First-principles data

We ran HSE06-D3(BJ)//r2SCAN+rVV10 on the etch step (*O)3Si(OH) + HF(g) + NH3(g) → (*O)2SiF(OH) + *OH + NH3(g) (HF breaking the Si-O back bond, with NH3 as the proton's relay) on amorphous SiO2 terminated with free OH groups at 1.4 per nm² (surface Si with pre-reaction bonds to O of 1.62, 1.64, 1.64 and 1.66 Å, of which the 1.66 Å one breaks, lateral cell area 1.45 nm²) (remark: one patch of a glass that a learned potential made; one site of one small amorphous model; the surface is metastable, as it has a lower form) and found that its calculated HOMO–LUMO gap of the thin slab before the step, including surface states is 6.89 eV, its vacuum-aligned HOMO level of the starting slab is -8.95 eV, its position of the slab's lowest empty level prior to reaction, with the vacuum level set to zero is -2.05 eV, its calculated thin-slab band gap including surface states after the reaction step and removal of any gaseous product is 7.11 eV, its highest occupied energy level of the slab relative to vacuum after the reaction step and removal of any gaseous product is -8.58 eV and its E_LUMO of the reacted slab (E_vac = 0, any gas product removed) is -1.48 eV.
We ran r2SCAN+rVV10 on the etch step *ZrF + HF(g) → *ZrF-F + H (on 1 O), where F is shared with Zr (HF splitting its H-F bond; once the site has reacted with 1 HF) on clean monoclinic ZrO2(001) surface (periodic slab with a lateral area of 1.07 nm²) (remark: the surface is metastable, as it has a lower form) and found that its calculated HOMO–LUMO gap of the thin slab before the step, including surface states is 3.95 eV and its calculated HOMO–LUMO gap of the thin slab with the reaction products adsorbed, including surface states is 3.99 eV.
We ran r2SCAN+rVV10 on the etch step Cl2(g) → Cl (on 1 Ge) + Cl (on 1 O) (Cl2 breaking its Cl-Cl bond) on clean rutile GeO2(110) surface (periodic slab with a lateral area of 1.07 nm²) (remark: sensitive to the slab's thickness) and found that its calculated HOMO–LUMO gap of the thin slab before the step, including surface states is 2.26 eV, its calculated HOMO–LUMO gap of the thin slab at the transition state, including surface states is 1.98 eV and its calculated HOMO–LUMO gap of the thin slab with the reaction products adsorbed, including surface states is 1.99 eV.
When the etch step *Al + *NH2 + HCl(g) → *Al-Cl + NH3(g) (HCl turning NH2 into NH3; once the site has reacted with 1 HCl) on AlN(10-10) with coadsorbed NH2 (one on each surface Al) and H (one on each surface N) (periodic slab with a lateral area of 0.93 nm²) is calculated with HSE06-D3(BJ)//r2SCAN+rVV10 (remark: includes the relief of any strain from the step before), the calculated thin-slab band gap including surface states after the reaction step and removal of any gaseous product is 4.51 eV, the highest occupied energy level of the slab relative to vacuum after the reaction step and removal of any gaseous product is -6.24 eV and the E_LUMO of the reacted slab (E_vac = 0, any gas product removed) is -1.74 eV.
We ran r2SCAN+rVV10 on the reaction O-H* + O-BCl2* → (O)2BCl* + HCl (later ligand exchange; following O-H* + BCl3 → O-BCl2* + HCl; the grafted B is bonded to two O of the surface) on hydroxylated monoclinic HfO2(001), with 7.6 bridging OH per nm² (1.06 nm² cell) (remark: the initial surface has a lower form) and found that its calculated HOMO–LUMO gap of the thin slab before reaction (including surface states) is 4.40 eV.
When the reaction H2 → H* + H* (dissociative adsorption) on bare wurtzite ZnO(10-10) (periodic cell with a 1.34 nm² cross section) is calculated with HSE06-D3(BJ)//r2SCAN+rVV10 (remark: a product with both H on O may be much lower), the calculated HOMO–LUMO gap of the thin slab with adsorbed reaction products (including surface states) is 2.43 eV.
When the reaction Si-H* + PCl3 → Si-PCl2* + HCl (ligand exchange on a hydrogen-ended surface) on Si(100)-2×1 fully terminated by H–Si–Si–H dimers (periodic cell with a 1.18 nm² cross section) is calculated with HSE06-D3(BJ)//r2SCAN+rVV10 (remark: its k-points omit Γ, so the gap may be too wide), the calculated HOMO–LUMO gap of the thin slab before reaction (including surface states) is 2.12 eV, the vacuum-referenced highest occupied level of the unreacted slab is -5.50 eV, the slab ε_LUMO referenced to the vacuum level (before reaction) is -3.38 eV, the calculated HOMO–LUMO gap of the thin slab at the TS (including surface states) is 1.58 eV, the calculated thin-slab band gap including surface states after the reaction and removal of any gaseous product is 2.12 eV and the highest occupied level of the slab relative to the vacuum level after the reaction and removal of any gaseous product is -5.81 eV.
We ran HSE06-D3(BJ)//r2SCAN+rVV10 on the etch step *InF + HF(g) → *InF-F + H (on 1 O) (HF splitting its H-F bond; once the site has reacted with 1 HF) on bare bixbyite In2O3(111) (1.78 nm² cell) and found that its calculated HOMO–LUMO gap of the thin slab before the step, including surface states is 2.36 eV, its vacuum-aligned HOMO level of the starting slab is -7.10 eV, its position of the slab's lowest empty level prior to reaction, with the vacuum level set to zero is -4.73 eV and its calculated HOMO–LUMO gap of the thin slab with the reaction products adsorbed, including surface states is 2.40 eV.